- CH$_4$ adsorbed on fluorinated hexagonal La$_2$O$_3$(0001) with 15.0 F per nm², 0.83 intact molecules per nm²: ωB97M-V//r²SCAN+rVV10 (remark: not checked against measurements; one of several forms of this termination; the surface is metastable, as it has a lower form) adsorption energy (negative if bound) -0.22 eV
- single Ta atom inserted into an amorphous SiN:H network with 20 at.% H, mean of per-cell minimum-energy sites: r²SCAN+rVV10 on r²SCAN geometries (remark: not checked against measurements; the glass is a bond-switching model) transition level above valence band (+2/+1) 0.55 eV, transition level above valence band (+1/0) 2.15 eV
- reactant complex of the gas-phase protolysis Ta((CH3)3CN)(N(CH3)2)3 + CH3CH(CH3)OH → Ta(CH3CH(CH3)O)((CH3)3CN)(N(CH3)2)2 + HN(CH3)2, total electron spin 0: PW6B95-D3(BJ)//ωB97X-D3(BJ) (remark: not checked against measurements) enthalpy at 298 K relative to the separated reactants -34.3 kJ/mol
- β-Ga2O3 (C2/m) with Mn on 4.17% of the Ga sites (1.6×10²¹ cm⁻³), periodic array of neutral dopants, site beside 6 O, at the undoped r2SCAN lattice, site symmetry m, no spin-orbit coupling: HSE06 on r²SCAN geometries (remark: not checked against measurements; another form is close in energy, and other methods may prefer it) theoretical mean energy of the lowest majority-spin impurity band in the gap (above the valence band edge) 1.24 eV, theoretical bottom of the lowest majority-spin impurity band in the gap (above the valence band edge) 1.15 eV, theoretical top of the lowest majority-spin impurity band in the gap (above the valence band edge) 1.33 eV, filling of the lowest majority-spin impurity band in the gap 100 %, share on Mn of the lowest majority-spin impurity band in the gap 46 %, share on Mn's neighbors of the lowest majority-spin impurity band in the gap 43 %
- a Ge dangling bond (backed by three Ge) near the interface of GeO2 on Ge(001), 0.9 Å into the Ge from interface 1, total charge 0, reaction: Ge-F + H2O → Ge-OH + HF: DFT-r2SCAN (remark: one path at one site in one model; not checked against measurements) energy of the initial state relative to the neutral passivated site alone and H2O in the gas -0.41 eV, energy of the final state relative to the neutral passivated site alone and H2O in the gas -0.19 eV
- non-crystalline Ga-Zn oxide of metal composition Ga:Zn = 1:1, Ga atom (bonded to 4 O; 3.56 Å from the defect) at an O vacancy holding two H (charge +2; as one H on metal and a hydroxyl; the missing O was bonded to 2 Ga and 1 Zn; nearest metals Ga at 1.9 Å, Ga at 1.9 Å, Ga at 3.5 Å, Zn at 3.8 Å and Ga at 3.8 Å): HSE06 on r²SCAN geometries (remark: such values missed their lab check; a learned potential made the glass; includes a lasting rearrangement of the glass) quadrupole coupling C_Q of ⁷¹Ga -14.3 MHz
- monoclinic ZrO$_2$, Nb replacing Zr next to F replacing O (Nb$_{\mathrm{Zr}}$–F$_{\mathrm{O}}$), charge +1, spin 1/2, on the O site with 3 Zr at a mean 2.09 Å, about C1 symmetry, nucleus: Nb with 6 O at 1.99 to 2.22 Å and 1 F at 2.23 Å, part of the defect and with the most spin: r²SCAN on HSE06 geometries (remark: not checked against measurements) quadrupole coupling eQVzz/h of ⁹³Nb 91.8 MHz
- clean InP(110) slab, reaction In(CH3)3(g) → In(CH3)2* + CH3* (dissociative adsorption; In(CH3)2 goes to the P atom and CH3 to the In atom) at two bonded surface atoms (bare In and bare P), in-plane supercell area of 1.47 nm²: r²SCAN+rVV10 (remark: this method missed its lab check on barriers; a barrierless path may exist; a lower path may exist; other bonds change too) activation barrier (from the start of the path) 0.51 eV, transition-state energy (relative to the separated reactants) -0.95 eV, reverse barrier 0.56 eV
- hafnium zirconium oxide (HfZrO$_4$) (Pc, No. 7), La replacing Zr next to Ga replacing Hf (La$_{\mathrm{Zr}}$–Ga$_{\mathrm{Hf}}$), polar orthorhombic phase, Hf and Zr in alternate (001) planes, charge -1, spin 1/2, about C1 symmetry, nucleus: Ga with 5 O at 1.89 to 2.10 Å, part of the defect, 2.69 Å from the atom with the most spin: DFT-HSE06 (remark: this charge is never the stable one; the isotropic part lacks core polarization) principal ⁶⁹Ga hyperfine value (smallest in size) -28.6 MHz, principal ⁶⁹Ga hyperfine value (middle in size) -29.2 MHz, principal ⁶⁹Ga hyperfine value (largest in size) -29.6 MHz
- non-crystalline In-Ga oxide of metal composition In:Ga = 1:5, Ga atom (bonded to 4 O; 3.98 Å from the defect) at an O vacancy holding one H (charge +1; as H on metal; the missing O was bonded to 1 In and 2 Ga; nearest metals Ga at 1.6 Å, In at 2.3 Å, Ga at 2.7 Å, Ga at 2.9 Å and Ga at 3.2 Å): DFT-r2SCAN (remark: not checked against measurements; a learned potential made the glass; includes a lasting rearrangement of the glass; without the cell's charged background, about 0.2 eV higher per unit of positive charge; with the core hole its sign may differ) initial-state Ga 1s binding-energy shift (relative to its element's mean in the defect-free film) -0.15 eV, initial-state Ga 1s binding-energy shift (relative to the same atom without the defect) 0.54 eV
- sinoite (Si$_2$N$_2$O), vanadium replacing Si, charge -1, spin 1, about C1 symmetry, nucleus: N with 2 Si at 1.67 Å and 1 V at 1.95 Å, 1.95 Å from the atom with the most spin: DFT-HSE06 (remark: the sign means little, as η is near 1) quadrupole coupling eQVzz/h of ¹⁴N -1.28 MHz, field-gradient asymmetry η 0.90
- BiSbTe3 (P2/m), Zn on Sb's site, an ordered alloy: DD-RSH-CAM + a hydrogenic model with r²SCAN's band mass (remark: an unsure finite-size correction; spin-orbit coupling matters here, and is left out; this method missed its lab check) transition level above valence band (0/-1) 0.00 eV, transition level below conduction band (0/-1) 0.47 eV
- alpha-Al$_2$O$_3$, Ru replacing Al (Ru$_{\mathrm{Al}}$), charge +1, spin 1, about C1 symmetry, nucleus: Al with 6 O at 1.83 to 2.00 Å, 2.85 Å from the atom with the most spin: r²SCAN on HSE06 geometries quadrupole coupling eQVzz/h of ²⁷Al -2.28 MHz, net spin on the atom (in its Voronoi cell) 0.002 electrons
- O adatom on Si-terminated TaSi$_2$(10$\bar{1}$2) at an Si precoverage of 15.7 nm⁻², in-plane cell area 1.53 nm²: rev-vdW-DF2 (remark: the surface itself rearranges; the layer rearranges into a lower form than its reference; the layer has a lower arrangement that the search missed; the layer is metastable) shortest bond from adsorbate O to surface Si 1.67 Å
- niobium arsenide (NbAs) (I4$_1$md, No. 109), isolated 0.68 nm thick (112) slab, 6 atomic planes, different top and bottom terminations (top: Nb), ordered array of 3.2 N adatoms per nm² on the upper surface: PBEsol on rescaled r²SCAN geometries (remark: not checked against measurements) adsorption energy per N atom (against ½ N2, negative if bound, without zero-point energy) -1.40 eV
- LiTaO3 (R3c), (01-12) surface, LiNbO3-type structure, 18.7 Å slab, relaxed in the 1×1 cell, cut between atomic planes 1.03 Å apart, with Li outermost on one side and O on the other, on the side cut with Li outermost, for the O atom 0.16 Å below the outermost atom: DFT-r2SCAN (remark: may depend on the slab's thickness) outward displacement from the bulk site 0.08 Å, lateral displacement from the bulk site 0.04 Å, Bader charge -1.28 e, shortest O-Ta distance 1.836 Å